First-principles data

Q: What does r2SCAN+U+V give for CaMn2O4 marokite (element: Mn)?
A: The mean U_LR (r2SCAN) is 6.45 eV and the r2SCAN linear-response inter-site V averaged over the ligands is 0.99 eV.

Q: What does r2SCAN+U+V give for cadmium cobaltite spinel (element: Co)?
A: The mean U_LR (r2SCAN) is 7.71 eV and the r2SCAN linear-response inter-site V averaged over the ligands is 1.11 eV.

Q: What does r2SCAN+U+V give for CuMnVO4 (space group Cmcm) (element: Mn)?
A: The mean U_LR (r2SCAN) is 6.51 eV and the r2SCAN linear-response inter-site V averaged over the ligands is 1.07 eV.